| formula | space group | system | theory | remark | result |
|---|---|---|---|---|---|
| tetragonal AuV₂Ge | P4 | - | r2SCAN | the magnetic order is undecided | magnetization M 0.09 μ_B/atom |
| SrCo2GeO6 | Cmcm | no spin | r²SCAN+U | - | ΔE_f -1.93 eV/atom |
| trigonal Ni₂Mg₂La₂N₅ | P3̄m1 | - | the learned potential PET-OMATPES, at its own relaxed structure and not DFT's | - | volume V after geometry optimisation with a machine-learned force field 16.24 A^3/atom; E_f (MLIP energies, MLIP-relaxed geometries) -0.658 eV/atom; energy relative to competing phases from a machine-learning potential at its own optimized geometries 193 meV per atom |
| monoclinic YS₂ | P2₁/c | - | GW (G₀W₀@r²SCAN) | - | calculated band-gap energy 3.69 eV |